DFT results

gas-phase reaction YI3 + NH3 → YI2(NH2) + HI by ωB97M-V//PBE0-D3(BJ) (remark: not checked against measurements) -> molar enthalpy of reaction, Δ_rH_m, at 298 K 93.6 kJ mol⁻¹, reaction Gibbs free energy at 298 K and 1 bar 90 kJ mol⁻¹, reaction Gibbs free energy at 500 K and 1 bar 86 kJ mol⁻¹, reaction Gibbs free energy at 700 K and 1 bar 82 kJ mol⁻¹
gallium nitride (GaN) (P6_3mc), wurtzite, uniaxial compression along [2-1-10], all other stress components relaxed by r2SCAN -> strain energy at 12% compressive strain 190.5 meV per atom, strain energy at 14% compressive strain 269.2 meV per atom
gas-phase reaction CF2CCHCCF → CF2CCCCF + H by a collision-limit estimate on ωB97M(2)//PBE0-D3(BJ) with Lindemann falloff (remark: not checked against measurements) -> decadic logarithm of the maximum rate coefficient in s⁻¹ at 300 °C in 100 Pa of N2 -14.7
m-zirconium dioxide, point defect Pt(Zr) by r2SCAN with HSE06 band edges (remark: spin-orbit coupling matters here, and is left out; less sure for a partly filled d or f shell; the carriers may be the host's own; a charge may not be stable; the host's gap may be too narrow) -> (2+/+) charge transition level above the VBM 0.40 eV, (2+/+) charge transition level below the CBM 4.81 eV
first transition state in the aqueous cleavage of the Si-O bond of Si(OSiH3)(OH)2-OSiH3 (a cluster model of SiO2) by HF with HCl, 3 further explicit waters, etchant at 1 mol/L, its parts already together, associative path; at this point: Si-F forms and 3 H transfers by B3LYP-D4/C-PCM -> length of the Si–O bond to the leaving group 1.614 Å, magnitude of the imaginary vibrational frequency 256 cm⁻¹, incipient Si–F bond length 2.288 Å, bond angle between the attacking and departing groups 82 degrees
gaseous OsS⁺, sextet, cation of: osmium monosulfide by ωB97M-V//ωB97X-D3(BJ) (remark: the doublet is spin-contaminated, so the true gap may differ much; a ground state's spin is unsure) -> doublet–sextet electronic energy gap, E(doublet) − E(sextet) 0.35 eV
hydrogenated amorphous silicon nitride (SiN:H) with 20% H (modelled as Si44N62H26), one CO2 molecule, at one cell's lowest site, centred 2.61 Å from the nearest atom of the undisturbed glass, closest contact O to H 2.14 Å, at rest by r2SCAN+rVV10 (remark: the glass is a bond-switching model; for the intact gas, which may also react with the glass) -> q_Bader(molecule) -0.03 e, largest bond distance within the molecule 1.169 Å, max. glass-atom displacement 0.12 Å, strain energy of the glass network 0.01 eV
electron-attachment-induced fragmentation of vapor-phase MnO2F into MnO2⁻ and neutral F by PBE0-D3(BJ)//ωB97X-D3(BJ) (remark: not checked against measurements; a ground state's spin is unsure) -> 0 K thermochemical threshold energy 1.77 eV
bare wurtzite ZnO(10-10), ordered monolayer of the phosphonic acid C18H39O3P (R-PO(OH)2 → RPO3H* + H*, R = octadecyl, H* on a surface anion), coverage 2.39 molecules nm⁻², 2 per surface cell by rev-vdW-DF2 (remark: this kind of calculation missed its lab check; protons moved, so the layer isn't quite the equation's product) -> film thickness from the topmost atom of the uncoated substrate to the topmost atom of the monolayer, ignoring hydrogen 13.3 Å
Ru(C6H6)(chd) adsorbed on Ru(0001) precovered with 5.0 O per nm², 1.59 nm² cell, chd: 1,3-cyclohexadiene by r2SCAN+rVV10//rev-vdW-DF2 (remark: the same calculation in rev-vdW-DF2 missed its lab check on clean surfaces) -> Ead (negative = bound) -2.00 eV, change in E_ads with respect to the pristine surface (positive = less strongly bound) 0.15 eV
layer of NO adsorbed on the silicon-terminated (021) face of ZrSi2 (indexed with c < a < b), slab cell with a surface area of 0.92 nm² by RPBE//rev-vdW-DF2 (remark: not checked against measurements; the surface itself rearranges) -> average E_ads at 1.1 adsorbates/nm², negative for exothermic adsorption -1.94 eV, average E_ads at 8.7 adsorbates/nm², negative for exothermic adsorption -1.58 eV, average E_ads at 9.8 adsorbates/nm², negative for exothermic adsorption -1.48 eV
Co(CO)3(NO) adsorbed on silicon-terminated CoSi2(111) after deposition of 16.1 at./nm² of silicon, slab cell with a surface area of 1.12 nm² by RPBE//rev-vdW-DF2 (remark: the same calculation in rev-vdW-DF2 missed its lab check on clean surfaces) -> Ead (negative = bound) 0.58 eV